DFT results

r2SCAN+rVV10 predicts that LaCuO2 (01-12) with a SiTe2 (01-11) overlayer (remark: this method failed a lab check: work of separation) has an interfacial work of separation of 0.546 J m⁻².
r2SCAN+rVV10 gives Li3TaO4 (001) with an Al (100) overlayer (remark: this method failed a lab check: work of separation) an interfacial work of separation of 0.735 J m⁻².